crystal, system, method, ⁶⁷Zn electric quadrupole coupling e²qQ/h [MHz], Voronoi atomic spin population ρ [electrons]
wurtzite ZnO, "Tc substituting for Zn, charge +1, spin 2, about Cs symmetry, nucleus: Zn with 4 O at 1.95 to 2.01 Å, 3.06 Å from the atom with the most spin", PBEsol on HSE06 geometries, 17.2, 0.011